## Hf_Pd defect 4.5 Å below the Pd(111) surface
r2SCAN+rVV10 on rescaled rev-vdW-DF2 geometries results
remark: the same calculation in rev-vdW-DF2 missed its lab check on pure metals
Hf-for-Pd substitution energy vs. solid hafnium and palladium: -4.36 eV

## one zinc atom incorporated on the tantalum sublattice of TaSi2 at 1.2 Å below the silicon-terminated (10-12) face
BEEF-vdW on rescaled rev-vdW-DF2 geometries results
remark: the same calculation in rev-vdW-DF2 missed its lab check on pure metals
Zn-for-Ta substitution energy vs. solid zinc and tantalum: 1.71 eV
energy change on moving the impurity to this site from an equivalent site 4.2 Å below the surface: -2.04 eV

## one Sc atom replacing one Si atom 6.1 Å under the Si-terminated (111) face of CoSi2
RPBE on rescaled rev-vdW-DF2 geometries results
remark: the same calculation in rev-vdW-DF2 missed its lab check on pure metals; the thin clean slab is slightly more stable with its upper planes slid
Sc-for-Si substitution energy vs. solid scandium and silicon: 0.42 eV

## Ga in place of one Si atom in the top plane of the Si-terminated hexagonal MoSi2(10-11) surface
r2SCAN+rVV10 on rescaled rev-vdW-DF2 geometries results
remark: the same calculation in rev-vdW-DF2 missed its lab check on pure metals
ΔE for host + GaH3(g) → host with Ga in place of one Si + 3/2 H2(g) + Si(s): -1.42 eV
energy change on moving the impurity to this site from an equivalent site 4.5 Å below the surface: -0.34 eV

## Mo in place of one Al atom in the top plane of the Al-terminated γ-TiAl(110) surface, indices of the four-atom cell
rev-vdW-DF2 results
remark: this method missed its lab check on pure metals
Mo-for-Al substitution energy vs. solid molybdenum and aluminum: 1.54 eV
energy change on moving the impurity to this site from an equivalent site 5.5 Å below the surface: 0.85 eV

## titanium in place of an tantalum atom in amorphous Ta4N5, mean over sites
RPBE on r2SCAN geometries results
remark: not checked against measurements; a learned potential made the glass
substitutional defect formation energy (bulk Ti and bulk Ta reservoirs): -1.08 eV

## B in place of one N atom in the top plane of the N-terminated ε-TaN(10-11) surface
RPBE on rescaled rev-vdW-DF2 geometries results
remark: the same calculation in rev-vdW-DF2 missed its lab check on pure metals
substitution energy (B taken from gaseous BH3 minus 3/2 H2, N returned to gaseous NH3 minus 3/2 H2): 1.52 eV
energy change on moving the impurity to this site from an equivalent site 4.8 Å below the surface: 0.97 eV

## Ni_Al defect 4.7 Å below the Al(111) surface
r2SCAN+rVV10 on rescaled rev-vdW-DF2 geometries results
remark: the same calculation in rev-vdW-DF2 missed its lab check on pure metals
substitution energy relative to bulk Al and ferromagnetic bulk Ni: -0.68 eV

## Ir substituting for one Cu atom at a depth of 3.5 Å in Al-terminated θ-CuAl2(001)
r2SCAN+rVV10 on rescaled rev-vdW-DF2 geometries results
remark: the same calculation in rev-vdW-DF2 missed its lab check on pure metals
Ir-for-Cu substitution energy vs. solid iridium and copper: -1.82 eV

## B in place of one Ni atom 0.1 Å below the Ni/Si-terminated NiSi(010) surface, axes b < a < c
BEEF-vdW on rescaled rev-vdW-DF2 geometries results
remark: the same calculation in rev-vdW-DF2 missed its lab check on pure metals
substitutional formation energy E_f (μ_B from gaseous BH3 minus 3/2 H2, μ_Ni from ferromagnetic solid Ni): 0.65 eV
energy change on moving the impurity to this site from an equivalent site 5.0 Å below the surface: -1.30 eV

## stepped Ir(211) with one Ir atom at a depth of 2.2 Å replaced by W
RPBE on rescaled rev-vdW-DF2 geometries results
remark: the same calculation in rev-vdW-DF2 missed its lab check on pure metals
W-for-Ir substitution energy vs. solid tungsten and iridium: -1.39 eV
energy change on moving the impurity to this site from an equivalent site 4.6 Å below the surface: -0.34 eV

## one tantalum atom incorporated in delta-phase Ni2Si at the silicon lattice site 3.1 Å below the (100) surface terminated by nickel, axes b < a < c
r2SCAN+rVV10 on rescaled rev-vdW-DF2 geometries results
remark: the same calculation in rev-vdW-DF2 missed its lab check on pure metals; the clean slab may be magnetic
Ta-for-Si substitution energy vs. solid tantalum and silicon: 1.75 eV

## Co/Si-terminated CoSi(100) with one Si atom 4.4 Å below the surface replaced by Al
RPBE on rescaled rev-vdW-DF2 geometries results
remark: the same calculation in rev-vdW-DF2 missed its lab check on pure metals; the clean slab may be magnetic
Al-for-Si substitution energy vs. solid aluminum and silicon: 0.05 eV

## Mg_Rh defect 3.7 Å below the Rh(100) surface
r2SCAN+rVV10 on rescaled rev-vdW-DF2 geometries results
remark: the same calculation in rev-vdW-DF2 missed its lab check on pure metals
Mg-for-Rh substitution energy vs. solid magnesium and rhodium: -0.62 eV

## Mg in place of one Rh atom 4.3 Å below the Al/Rh-terminated RhAl(110) surface
r2SCAN+rVV10 on rescaled rev-vdW-DF2 geometries results
remark: the same calculation in rev-vdW-DF2 missed its lab check on pure metals
Mg-for-Rh substitution energy vs. solid magnesium and rhodium: 2.90 eV

## I in place of one Ir atom 2.3 Å below the Al/Ir-terminated IrAl(110) surface
RPBE on rescaled rev-vdW-DF2 geometries results
remark: the same calculation in rev-vdW-DF2 missed its lab check on pure metals
formation energy of substitutional I on the Ir site relative to HI(g) − 1/2 H2(g) and Ir(s): 5.94 eV
energy change on moving the impurity to this site from an equivalent site 4.4 Å below the surface: -1.36 eV

## O_W defect 2.2 Å below the W(110) surface, O relaxes off the site
RPBE on rescaled rev-vdW-DF2 geometries results
remark: the same calculation in rev-vdW-DF2 missed its lab check on pure metals
formation energy of substitutional O on the W site relative to H2O(g) − H2(g) and W(s): 3.52 eV
energy change on moving the impurity to this site from an equivalent site 4.4 Å below the surface: -0.08 eV

## Si-terminated C54-TiSi2(111) with one Ti atom 1.8 Å below the surface replaced by Hf, axes a < b < c
r2SCAN+rVV10 on rescaled rev-vdW-DF2 geometries results
remark: the same calculation in rev-vdW-DF2 missed its lab check on pure metals; the clean surface is partly reconstructed
Hf-for-Ti substitution energy vs. solid hafnium and titanium: -0.07 eV
energy change on moving the impurity to this site from an equivalent site 4.7 Å below the surface: -0.43 eV

## one B atom filling a single Si vacancy 3.4 Å beneath the Si/Ti-terminated (210) facet of TiSi, axes b < c < a
BEEF-vdW on rescaled rev-vdW-DF2 geometries results
remark: the same calculation in rev-vdW-DF2 missed its lab check on pure metals
ΔE for host + BH3(g) → host with B in place of one Si + 3/2 H2(g) + Si(s): -0.51 eV
energy change on moving the impurity to this site from an equivalent site 5.0 Å below the surface: -0.11 eV

## Hf in place of one Si atom in the top plane of the Si-terminated MnP-type RhSi(011) surface, axes b < a < c
RPBE on rescaled rev-vdW-DF2 geometries results
remark: the same calculation in rev-vdW-DF2 missed its lab check on pure metals
Hf-for-Si substitution energy vs. solid hafnium and silicon: 0.50 eV

## Ga_Si in IrSi(011) (Si-terminated, top-plane site), axes b < a < c
BEEF-vdW on rescaled rev-vdW-DF2 geometries results
remark: the same calculation in rev-vdW-DF2 missed its lab check on pure metals
ΔE for host + GaH3(g) → host with Ga in place of one Si + 3/2 H2(g) + Si(s): -1.16 eV
energy change on moving the impurity to this site from an equivalent site 4.5 Å below the surface: -0.77 eV

## one Ti atom replacing one Al atom 4.0 Å under the Al-terminated (110) face of Al3Ta
RPBE on rescaled rev-vdW-DF2 geometries results
remark: the same calculation in rev-vdW-DF2 missed its lab check on pure metals
Ti-for-Al substitution energy vs. solid titanium and aluminum: 0.27 eV

## one silver atom incorporated on the nickel sublattice of NiSi2 at 0.7 Å below the silicon-terminated (111) face, Ag relaxes off the site
r2SCAN+rVV10 on rescaled rev-vdW-DF2 geometries results
remark: the same calculation in rev-vdW-DF2 missed its lab check on pure metals
formation energy of substitutional Ag on the Ni site, referenced to solid Ag and ferromagnetic solid Ni: 2.56 eV

## silicon in place of an tantalum atom in amorphous Ru37Ta37N26, mean over sites
r2SCAN results
remark: not checked against measurements; a learned potential made the glass; only 2 sites gave a value
substitutional defect formation energy (bulk Si and bulk Ta reservoirs): 1.49 eV